Calculated properties

YB2C (Pbam) / PET-OMat-S (machine-learned potential) / formation energy: -0.58 eV per atom
VPt2SSe5 (Cm) / r2SCAN / largest spin moment on one atom: 1.266 μB
Cu2In3 (P-3m1), Sn substituting for In (11-fold site), 1 in 18 / LDA / density of states within about 0.4 eV of the Fermi level: 0.337 states/eV per atom
chalcopyrite CuAlS2 (I-42d), Au substituting for Al, 1 in 8 / LDA (remark: doubtful: it includes the strain energy of another functional's geometry) / substitution energy: 3.58 eV
lead oxide (PbO2) (Pnma), Pd atom occupying a Pb lattice site (PdPb), 1 in every 8 substituted / PBEsol / substitution energy: 1.69 eV
Mg-Ag-Sn compound MgAgSn (F-43m) / PBEsol / density of states within about 0.4 eV of the Fermi level: 0.335 states/eV per atom
Nb-Pt-Sn compound NbPt6Sn (P4/mmm), neutral Pt-on-Nb antisite defect (PtNb), 32-atom cell, μi = μi(pure element) / MS-B86bl (remark: doubtful: it includes the strain energy of another functional's geometry) / formation energy: 2.13 eV
silver chromium titanium sulfide (AgCrTiS4) (I212121), Bi atom occupying a Ti lattice site (BiTi), 1 in every 4 substituted / PBEsol / net spin moment of the cell: 11 μB / largest spin moment on one atom: 2.566 μB
Zr4Zn6Al3Sn3 (Fmmm) / r2SCAN / volume: 17.9 Å³ per atom
Mn-Ni compound MnNi5 (Cmmm), (010)-oriented surface, slab thickness = 10.5 Å / r2SCAN / net magnetic moment: 1.22 μB per atom
Ti3MoPt (Cmcm), (001) surface, 4.4 Å film / PBEsol / work function: 4.35 eV
Nb-Ru-Ni-Al compound NbRuNiAl (F-43m), (110)-oriented surface, slab thickness = 4.3 Å / SG4 / surface energy: 2.24 J/m²
niobium tin sulfide (NbSn2S6) (R-3), atomically thin sheet, number of layers: 2 / rVV10 / cleavage energy: 0.25 J/m²
Ca2Pt4AgGa3 (P-4m2), Al substituting for Ga (5-fold site), 1 in 12 / HSE06 / density of states within about 0.4 eV of the Fermi level: 0.295 states/eV per atom
V-Cr compound V5Cr (Cmmm), Mn atom occupying a vanadium lattice site (Mn(V)) (site 2 of 3), Mn doping level: 5% / HSE12s / density of states within about 0.4 eV of the Fermi level: 0.759 states/eV per atom
Sr2Ti2O5 (P4/mmm), neutral Sr interstitial, 36-atom cell, from the pure elements / BEEF-vdW (remark: doubtful: it includes the strain energy of another functional's geometry) / formation energy: 8.40 eV
ordered Sc2Ni3Sn1.5Ge0.5 (Pm) / r2SCAN / volume: 16.3 Å³ per atom
Ca2MgCu4 (I4/mcm), (101) surface, 15.0 Å film / PET-OMAD-S (machine-learned potential) / surface energy: 0.90 J/m²
MnCrAlO4 spinel (Imma), neutral Mn-site vacancy (VMn), 28-atom cell, μi = μi(pure element) / PBEsol / formation energy: 2.62 eV
MgZrSb (P4/nmm) / SevenNet-0 (machine-learned potential) / shear modulus (Hill average): 12.35 GPa / Young's modulus (Hill average): 34.22 GPa / elastic constant C11: 54.39 GPa / elastic constant C12: 34.59 GPa / elastic constant C13: 54.91 GPa / elastic constant C33: 117.8 GPa
CrIrGa2 (Fm-3m), Co substituting for Ir, 1 in 8 / PBEsol / lattice constant a: 6.005 Å / mean distance from the doped site to its 8 nearest neighbours: 2.535 Å / change in volume per atom: -1.065 %
ordered BaIn2.5Al1.5 (P-4m2), neutral Al-site vacancy (VAl) (5-fold site), 30-atom cell, μi = μi(pure element) / r2SCAN+SOC (remark: doubtful: it includes the strain energy of another functional's geometry) / formation energy: 0.94 eV
PdNi3GeSi3 (Pm), neutral Pd vacancy, 32-atom cell, from the pure elements / HSE06 (remark: doubtful: it includes the strain energy of another functional's geometry) / formation energy: 2.34 eV
tantalum tungsten aluminum carbide (Ta2WAlC2) (P3m1) / N12 / density of states within about 0.4 eV of the Fermi level: 0.415 states/eV per atom